PBE run on Ti₃La₄O₁₂ in R-3, Ti_La[0] (9-fold site), 38-atom cell finished: total spin magnetic moment of the cell = 1 Bohr magnetons, largest local magnetic moment (spin contribution) = 0.352 Bohr magnetons
revTPSS run on Zn₂MgO₃ in R3, V_Zn[0] (site 2 of 2), 24-atom cell finished: total spin magnetic moment of the cell = 1.92 Bohr magnetons, largest local magnetic moment (spin contribution) = 0.324 Bohr magnetons
r²SCAN run on AuMnSn in F-43m, neutral Au vacancy, 24-atom cell (remark: doubtful) finished: total spin magnetic moment of the cell = 33.53 Bohr magnetons
PBE run on manganese(II) aluminate in I4₁/amd, Ga_Al, 1 in 8 finished: total spin magnetic moment of the cell = 0.000 Bohr magnetons, largest local magnetic moment (spin contribution) = 3.874 Bohr magnetons